CuYS2 (R-3m) by GGA-PBEsol => theoretical electronic band gap 1.67 eV
NdHI2 (P63/mmc) by rVV10 => formation energy -1.49 eV/atom
ZnMgSi2N4 (I-4) by evGW@r²SCAN => theoretical electronic band gap 5.10 eV
CuGeBiTe (R3m) by HSE12s => volume 28.9 Å³/atom